a Ba$_{2}$CdO$_{2}$S$_{2}$Zn(11$\bar{2}$0) slab (No. 156) (10.2 Å film) was studied in HISS, where its E$_{vac}$ − E$_{CBM}$ equals 1.6 eV.
Within PBEsol, an AlAsSZn(11$\bar{2}$0) slab (No. 160) (7.8 Å film) is found to have an E$_{vac}$ − E$_{CBM}$ of 3.8 eV.